| Compound | Symmetry | Functional | Volume [Å3/atom] |
|---|---|---|---|
| LiLa2CuO2Se2 | P-4m2 | DFT-r2SCAN | 18.4 |
| ZrMoZn6 | P4/mmm | MACE-MPA-0 (machine-learned potential) | 15.9 |
| AgAu2Zn | P4/mmm | r²SCAN+rVV10 | 16.2 |
| CaO2Ru2S4 | C2 | MACE-MPA-0 (machine-learned potential) | 17.1 |